| formula | space group | case | functional | surface energy [J/m²] |
|---|---|---|---|---|
| orthorhombic InGaSb2 | Pna21, #33 | (110) face | r2SCAN | 0.43 |
| Sr2Pt | Fm-3m | (211) surface | r²SCAN+rVV10 | 0.73 |
| cubic Ta3WNi2N | Fd-3m, #227 | (211) face, spin polarization neglected | r2SCAN | 3.15 |
| trigonal LiCuAl | P3m1, #156 | (11-20) face | r2SCAN | 1.11 |